La3Au2Si4 (space group C2/m, monoclinic), (0 1 0) surface, 8.5 Å thick film
functional: DFT-HSE06
calculated band gap: 0.00 eV

MoIr8 (space group I4/mmm, tetragonal), (1 0 0) surface, 8.1 Å thick film
functional: SG4
calculated band gap: 0.00 eV

Hf2V2C3N (space group C2/m)
functional: HISS+SOC
calculated band gap: 0.00 eV

Sc4Ag2ZnGa (space group R-3m)
functional: DFT-HSE06
calculated band gap: 0.00 eV